According to r²SCAN, MoP4 (space group C2/c) (remark: metallic, and in good metals electrons carry most of the heat) has a bulk/shear modulus ratio of 1.36, a compressional wave velocity of 7.95 km/s, a transverse elastic wave velocity v_t of 4.84 km/s, a mean acoustic wave velocity of 5.35 km/s, a characteristic Debye temperature Θ of 628 K and a κ_min of 1.5 W/m·K.

According to r²SCAN, PtCu6Ga2 (space group C2/c) has a bulk resistivity times mean free path along the axis where the product is largest of 17.4 ×10⁻¹⁶ Ω m².

According to HSE06, AgIrF6 (space group R-3, no. 148) has a computed smallest direct band-gap energy E_g,dir of 1.39 eV.

At the r²SCAN level, NbNi2Pd (space group Pmmn, no. 59) shows a main component V_zz of the EFG tensor at Nb of 4.01 ×10²¹ V/m², an EFG asymmetry parameter η at the Nb site of 0.21, a magnitude of the Nb quadrupole coupling constant of 31.0 MHz, a highest zero-field quadrupole resonance frequency of the Nb nuclei of 5.15 MHz, a main component V_zz of the EFG tensor at Ni of 1.51 ×10²¹ V/m² and an EFG asymmetry parameter η at the Ni site of 0.06.

At the r²SCAN level, Cs2Li2GeO4 (space group P-1, no. 2) shows a splitting of the top two valence bands of 0.01 eV.

At the r2SCAN+U level, K3Fe2O4 (space group Fdd2, no. 43) shows an electron occupation of the 3p subshell per potassium atom of 5.9, a VBM-referenced center of mass of the occupied K 3p partial DOS of -14.12 eV, an electron occupation of the 3d subshell per iron atom of 6.0, a VBM-referenced center of mass of the occupied Fe 3d partial DOS of -4.70 eV, an electron occupation of the 2p subshell per oxygen atom of 5.3 and a VBM-referenced center of mass of the occupied O 2p partial DOS of -3.28 eV.

At the r²SCAN level, Ti4C3O (space group R-3m, no. 166) shows a B_0 of 242 GPa.

According to r²SCAN, La2AgO2 (space group I4/mmm, no. 139) has a ħω_p (intraband, unscreened) of 3.07 eV, a minimum principal-axis bare plasma energy ħω_p,min of 0.53 eV, a lowest plasmon energy ħω_pl of 1.52 eV, a photon-energy span of the clear window above the plasmon of 0.15 eV, an absorptance averaged over the solar spectrum in the opaque limit of 64 % and a fraction of daylight transmitted by a 10-nm-thick film of 63 %.

According to r2SCAN+rVV10, C5H10ClNO (space group P212121, no. 19) has an E_hull of 140 meV atom⁻¹, a cohesive energy of 4.28 eV per atom and a crystallographic density D_x of 1.38 g/cm^3.

At the r2SCAN+rVV10 level, KGaSnTe3 (space group Cmcm, no. 63) shows a mean Bader basin volume V_Bader of K of 22.8 Å^3, a mean Bader basin volume V_Bader of Ga of 17.9 Å^3, a mean Bader basin volume V_Bader of Sn of 24.2 Å^3 and a mean Bader basin volume V_Bader of Te of 45.2 Å^3.

According to r2SCAN+rVV10, C8H9BF5NS (space group P-1, no. 2) has a conduction-band effective mass at 24° from the a axis of 0.90 m_e, a conduction-band effective mass 25° off the ac-plane normal of 1.2 m_e and an electron effective mass at 13° from the c axis of 2.2 m_e.

At the r2SCAN+rVV10 level, BaH2Br4 (space group Fdd2) shows a m_e*[010] of 1.5 m_e, a m_e*[100] of 1.9 m_e and an electron effective mass along [001] of 2.8 m_e.

According to r2SCAN+rVV10, Sr4BiSbN (space group Cmcm) has an electron occupation of the 5p subshell per antimony atom of 4.8, a mean energy of the filled antimony 5p states measured from the Fermi level of -0.83 eV, an electron occupation of the 2p subshell per nitrogen atom of 4.7 and a mean energy of the filled nitrogen 2p states measured from the Fermi level of -1.00 eV.

At the r2SCAN+rVV10 level, BiSb (space group Pmma, no. 51) shows a magnitude of the Sb quadrupole coupling constant of 99.2 MHz and a highest zero-field quadrupole resonance frequency of the Sb nuclei of 29.2 MHz.

According to r²SCAN, TiVWMo (space group F-43m, no. 216) has a formation energy of -0.07 eV per atom.

At the r2SCAN+rVV10 level, C21H17N (space group P-1, no. 2) shows a m_e*[010] of 2.9 m_e and an electron effective mass in a direction tilted 7 degrees from the perpendicular to the ab plane of 48 m_e.